Simulation summary

formula	system	functional	remark	stable charge with the Fermi level at the VBM of amorphous In2O3 [e]	stable charge with the Fermi level at the CBM of amorphous In2O3 [e]
tin substituting for indium near the interface of amorphous HfO$_2$ on amorphous In$_2$O$_3$	in the amorphous In$_2$O$_3$, 3.0 Å away from interface 1	HSE	one site in one model; shallow levels aren't counted; includes a wider rearrangement of the stack	3	1